Calculated properties

Within r2SCAN+U, Ba₂Ni₃F₁₀ [#12] (remark: without LO-TO splitting) is found to have a highest Γ-point phonon frequency of 513 cm-1.
KYP₄O₁₂ [#15] was studied in DFT (r2SCAN) (remark: without LO-TO splitting), where its highest Γ-point phonon frequency equals 1356 cm-1.
Li₄PbO₄ [#63] was studied in DFT (r2SCAN) (remark: without LO-TO splitting), where its highest Γ-point phonon frequency equals 642 cm-1.
Within DFT (r2SCAN), Sr₂Zn(OH)₆ [#14] (remark: without LO-TO splitting) is found to have a highest Γ-point phonon frequency of 3671 cm-1.